DFT results

monoclinic Pb$_{3}$SnSe$_{3}$S (Cm) | HISS (remark: doubtful: the cells may differ in a second way, such as a distortion that only some of them made, so their differences needn't come from the stated change) | hole mass (harmonic mean over directions): 0.139 m_e
Mg3Zn5S5Se3 (P3m1) | GAM | hole mass (harmonic mean over directions): 0.460 m_e
rhombohedral K$_{3}$AuS$_{2}$ (R$\bar{3}$c) | WC (remark: doubtful) | hole mass (harmonic mean over directions): 3.089 m_e
MgCd2Zn3Se6 (P3m1) | MN15-L | hole mass (harmonic mean over directions): 0.440 m_e
InAl3As2Sb2 (Cm) | r2SCAN meta-GGA | hole mass (harmonic mean over directions): 0.222 m_e
monoclinic MgGeSbAsO$_{8}$ (Cm) | r²SCAN+rVV10 (remark: doubtful) | hole mass (harmonic mean over directions): 1.627 m_e
Cs2SnCl5I (I4mm) | GGA-PBEsol | hole mass (harmonic mean over directions): 1.020 m_e | shear modulus (Hill average): 5.89 GPa | Young's modulus (Hill average): 14.92 GPa | elastic constant C11: 19.24 GPa | elastic constant C12: 5.65 GPa
rhombohedral Rb$_{3}$K$_{2}$AgSb$_{2}$ (R$\bar{3}$m) | r2SCAN meta-GGA (remark: doubtful) | hole mass (harmonic mean over directions): 1.060 m_e
trigonal TiSi$_{3}$C$_{4}$ (P3m1) | r2SCAN meta-GGA | hole mass (harmonic mean over directions): 0.700 m_e
rhombohedral Ga$_{7}$N$_{3}$As$_{4}$ (R3) | DFT-LDA | hole mass (harmonic mean over directions): 0.740 m_e
In2GaN3 (P-3m1), on the lattice of Sc2GaN3 | GLLB-SC (remark: doubtful) | hole mass (harmonic mean over directions): 0.724 m_e
triclinic InCu2BTe3Se (P1) | r2SCAN meta-GGA | hole mass (harmonic mean over directions): 0.224 m_e | highest zone-centre vibration of the computed cell: 491.6 cm⁻¹ | energy of mixing from Cu2InBSe4 and Cu2InBTe4 in the I-4 structure: 12.57 meV/atom
Sr2Ta2O7 (C2/m) | GGA-PBEsol | hole mass (harmonic mean over directions): 1.661 m_e | shear modulus (Hill average): 25.70 GPa | Young's modulus (Hill average): 70.33 GPa | highest zone-centre vibration of the computed cell: 873.9 cm⁻¹ | Poisson's ratio (Hill average): 0.368 | longitudinal speed of sound in a polycrystal: 4.703 km/s
rhombohedral Ca$_{2}$In$_{4}$S$_{7}$O (R3m) | HSE06 hybrid DFT | hole mass (harmonic mean over directions): 0.833 m_e
monoclinic ordered Sr$_{0.5}$Ca$_{0.5}$Sn$_{2}$Se$_{3}$ (C2/m) | GGA-PBEsol | hole mass (harmonic mean over directions): 0.128 m_e | shear modulus (Hill average): 27.17 GPa | Young's modulus (Hill average): 69.37 GPa | highest zone-centre vibration of the computed cell: 192.2 cm⁻¹ | energy of mixing from CaSn2Se3 and SrSn2Se3 in the Immm structure: -0.690 meV/atom | Poisson's ratio (Hill average): 0.277
BaSrBiTaO6 (Cm) | HLE17 | hole mass (harmonic mean over directions): 0.553 m_e